Calculated properties

Formula; Case; Theory; Remark; XPS chemical shift of Zn 2p3/2 from the substrate component [eV]
bare amorphous InGaZnO4; "surface Zn atom (bonded to 3 O, and to Cl of the adsorbate; 1.7 Å below the adsorbate-free surface's top heavy atom) beside intact adsorbed MoO2Cl2, coverage 0.86 per nm²"; HSE06 ΔSCF on r2SCAN+rVV10 geometries; "its lab check passed, but had no case like this; one small patch, and a learned potential made the glass; partly dissociated, with a bond stretched by over 18%; at best metastable, as a reacted form is lower"; 0.65
hydroxylated wurtzite ZnO(0001), with 5.6 bridging OH per nm²; "Zn atom (in C2H5O3Zn; bonded to C, and to 2 O of the surface) of the adsorbed product of the step O-ZnEt* + O3 → O-Zn(CH2CH2-OOOH)* (earlier: ZnEt2 binds at O-H and loses Et as C2H6), coverage 0.92 per nm²"; PBEsol ΔSCF on r2SCAN+rVV10 geometries; "its lab check passed, but had no case like this; the slab has an unscreened polarization field; the slab's own field lowers the top's lines by roughly 0.2 eV against the substrate's; the product may have lower forms"; 0.78